DFT results

We ran r2SCAN+rVV10 on monoclinic K₂YScSe₄ in P2/m and found that its magnetic moment per atom is 0.00 μB per atom.
When tetragonal InNbF₆ in P4₂/mcm is calculated with r2SCAN+rVV10, the magnetic moment per atom is 0.00 μB per atom.
We ran r2SCAN+rVV10 on monoclinic InTaOF₄ in C2 and found that its magnetic moment per atom is 0.00 μB per atom.
We ran r²SCAN on monoclinic K₂MgCl₄ in P2₁ and found that its magnetic moment per atom is 0.00 μB per atom.
We ran r²SCAN on tetragonal BaPbW₂O₈ in I4̄m2 and found that its magnetic moment per atom is 0.00 μB per atom.
When cubic Ba₂GaSbO₆ in Fm3̄m is calculated with r²SCAN, the magnetic moment per atom is 0.00 μB per atom.
We ran r²SCAN on tetragonal NbPd₂Pt in I4/mmm and found that its magnetic moment per atom is 0.00 μB per atom.
When triclinic W(NH₃)O₃ in P1 is calculated with r2SCAN+rVV10, the magnetic moment per atom is 0.00 μB per atom.
When monoclinic NaBa₂(HF₂)F₄ in C2/m is calculated with r²SCAN, the magnetic moment per atom is 0.00 μB per atom.
We ran r²SCAN on cubic SrIrAs in P2₁3 and found that its magnetic moment per atom is 0.00 μB per atom.
We ran r²SCAN on trigonal Tl₂SrF₄ in P3̄m1 and found that its magnetic moment per atom is 0.00 μB per atom.
When orthorhombic AlAsO₄ in Cmmm is calculated with PBE, the magnetic moment per atom is 0.00 μB per atom.